trigonal SrAlSiH [P3m1, trigonal] / r2SCAN (remark: without LO-TO splitting) / highest phonon wavenumber at q = 0 (without LO–TO splitting): 1282 cm⁻¹